Computed values

ωB97M-V//ωB97X-D3(BJ) gives gaseous Sn(NEtMe) (name: (ethylmethylamido)tin) a Sn 5p character of the added electron's orbital in the geometry-optimised anion of 90 %, a N 2p character of the added electron's orbital in the geometry-optimised anion of 6 % and a root-mean-square (RMS) radius of the orbital occupied by the extra electron in the geometry-optimized anion of 2.3 angstrom.